DFT results

Neutral Se_S (site 2 of 7) in NbS7SeW3 (P3m1, No. 156) (supercell of 36 atoms) was studied in PBE+D3(BJ), where its average DOS within approximately ±0.4 eV of the Fermi level equals 0.192 states/eV per atom.

Within DFT (PBE), Si_As in AsIn3NSb (P3m1, No. 156) (1/4 substitution) (remark: doubtful) is found to have an average DOS within approximately ±0.4 eV of the Fermi level of 0.254 states/eV per atom.

CGe3Si4 (P-42m, No. 111) (at a (001) biaxial strain of -3%) was studied in r2SCAN meta-GGA, where its average DOS within approximately ±0.4 eV of the Fermi level equals 0.070 states/eV per atom.

Within DFT (PBEsol), tantalum molybdenum sulfide (TaMoS4) (P-6m2, No. 187) is found to have an average DOS within approximately ±0.4 eV of the Fermi level of 0.332 states/eV per atom.

Within DFT (PBE), a neutral In vacancy in rock-salt InN (Fm-3m) (32-atom cell) (remark: doubtful) is found to have an average DOS within approximately ±0.4 eV of the Fermi level of 0.387 states/eV per atom.

Within DFT (PBE), TiZnRh2 (P4/mmm) is found to have an average DOS within approximately ±0.4 eV of the Fermi level of 0.198 states/eV per atom.

A neutral Ti vacancy in Ni2TiAl (Fm-3m) (32-atom cell) was studied in DFT (PBE), where its average DOS within approximately ±0.4 eV of the Fermi level equals 0.771 states/eV per atom.

pyrite-type copper disulphide was studied in DFT (PBEsol), where its average DOS within approximately ±0.4 eV of the Fermi level equals 0.507 states/eV per atom.

Neutral V_In (site 1 of 3) in As2GaIn3Sb2 (Pm, No. 6) (supercell of 32 atoms) was studied in LAK, where its average DOS within approximately ±0.4 eV of the Fermi level equals 0.189 states/eV per atom.

Within DFT (PBE), TaWMoN3 (P3m1) is found to have an average DOS within approximately ±0.4 eV of the Fermi level of 0.492 states/eV per atom.

A neutral Mn-on-Ir antisite in Mn3Ir (P63/mmc) (24-atom cell) was studied in DFT (PBE) (remark: doubtful: the run may have ended in a false, metastable or unconverged electronic or spin state), where its average DOS within approximately ±0.4 eV of the Fermi level equals 1.207 states/eV per atom, its total spin magnetic moment of the cell equals 0.016 μ_B and its largest single-site spin moment (m_max) equals 0.095 μ_B.

Within DFT (PBEsol), neutral V_Mn in intermetallic MnFe3 (P4/mmm, No. 123) (supercell of 32 atoms) is found to have an average DOS within approximately ±0.4 eV of the Fermi level of 1.268 states/eV per atom, a spin polarisation in the vicinity of the Fermi level of 37.84 %, a total spin magnetic moment of the cell of 55.81 μ_B and a largest single-site spin moment (m_max) of 1.993 μ_B.

Within DFT-LDA, neutral Nb_Al in intermetallic NbRu2Al (Fm-3m, No. 225) (supercell of 32 atoms) (remark: doubtful) is found to have an average DOS within approximately ±0.4 eV of the Fermi level of 0.252 states/eV per atom.

Within r2SCAN meta-GGA, HfNbV2O8 (Pmmm) is found to have an average DOS within approximately ±0.4 eV of the Fermi level of 0.363 states/eV per atom, a spin polarisation in the vicinity of the Fermi level of 93.00 % and a largest single-site spin moment (m_max) of 1.417 μ_B.

Within r2SCAN+D3(BJ), neutral V_W (next to 2 Ge and 8 Si) in GeSi3W2 (Amm2, No. 38) (supercell of 36 atoms) is found to have an average DOS within approximately ±0.4 eV of the Fermi level of 0.123 states/eV per atom.

Sn_Ga (site 1 of 2) in intermetallic InGa2Bi3 (P3m1, No. 156) (12.5% Sn-doped) was studied in r2SCAN meta-GGA, where its average DOS within approximately ±0.4 eV of the Fermi level equals 0.154 states/eV per atom.

Cd_Al (site 3 of 4) in intermetallic W3Al5 (Pmmm, No. 47) (5% Cd-doped) was studied in revTPSS, where its average DOS within approximately ±0.4 eV of the Fermi level equals 0.552 states/eV per atom.

Within r2SCAN+SOC, GeSi5W3 (Fmm2, No. 42) is found to have an average DOS within approximately ±0.4 eV of the Fermi level of 0.113 states/eV per atom.

Within DFT (PBEsol), neutral V_Pt (site 1 of 2) in intermetallic Pt3Al (I4/mcm, No. 140) (supercell of 32 atoms) is found to have an average DOS within approximately ±0.4 eV of the Fermi level of 0.544 states/eV per atom.

HfOs2 (P63/mmc) was studied in r2SCAN meta-GGA, where its average DOS within approximately ±0.4 eV of the Fermi level equals 0.824 states/eV per atom.

Within DFT (PBEsol), Heusler TiAlRu2 (Fm-3m) (remark: doubtful) is found to have an average DOS within approximately ±0.4 eV of the Fermi level of 0.726 states/eV per atom.

Within DFT (PBEsol), Ga_Si (next to 1 Ge, 4 Si and 5 W) in Ge2Si4W3 (C2/m, No. 12) (25% Ga-doped) is found to have an average DOS within approximately ±0.4 eV of the Fermi level of 0.268 states/eV per atom.

Neutral V_Co in intermetallic IrCoCu2Al4 (Cmm2, No. 35) (supercell of 32 atoms) was studied in r2SCAN meta-GGA, where its average DOS within approximately ±0.4 eV of the Fermi level equals 0.171 states/eV per atom.

O_N (next to 5 Nb and 1 Ti) in CN2Nb2Ti (I4mm, No. 107) (25% O-doped) was studied in DFT (PBE), where its average DOS within approximately ±0.4 eV of the Fermi level equals 0.416 states/eV per atom.

Ge4HfSi4TiZr2 (C2, No. 5) was studied in r2SCAN meta-GGA, where its average DOS within approximately ±0.4 eV of the Fermi level equals 0.319 states/eV per atom and its mixing enthalpy with respect to C2 ZrTiGe2Si2 and C2 ZrHfGe2Si2 equals 0.539 meV per atom.

Pb_Ru in Br3Cl3Ru2 (Amm2, No. 38) (1/8 substitution) was studied in r2SCAN meta-GGA (remark: doubtful), where its average DOS within approximately ±0.4 eV of the Fermi level equals 0.685 states/eV per atom.

VTaC2 (P-6) was studied in DFT-LDA, where its average DOS within approximately ±0.4 eV of the Fermi level equals 0.514 states/eV per atom.

NbWAl10 (P312) was studied in DFT (PBE) (remark: doubtful), where its average DOS within approximately ±0.4 eV of the Fermi level equals 0.297 states/eV per atom.

Within r2SCAN meta-GGA, copper thiogallate (R-3m, No. 166) is found to have an average DOS within approximately ±0.4 eV of the Fermi level of 0.317 states/eV per atom.

Within PW91, neutral V_C in CNb2S MAX phase (supercell of 32 atoms) is found to have an average DOS within approximately ±0.4 eV of the Fermi level of 0.422 states/eV per atom.

molybdenum diarsenide (C2/m, No. 12) was studied in rSCAN, where its average DOS within approximately ±0.4 eV of the Fermi level equals 0.363 states/eV per atom.

Within r2SCAN meta-GGA, Ni_Fe in rhenium iron arsenide (ReFeAs) (P-62m, No. 189) (16.7% Ni-doped) is found to have an average DOS within approximately ±0.4 eV of the Fermi level of 0.632 states/eV per atom, a spin polarisation in the vicinity of the Fermi level of 0.96 %, a total spin magnetic moment of the cell of 4.176 μ_B and a largest single-site spin moment (m_max) of 1.625 μ_B.